First-principles data

DFT (PBE) predicts that CdMn2ZnTe4 in R3m (+0.8% uniaxial strain along [11-20]) has a mean strain normal to the load axis of -0.268 %.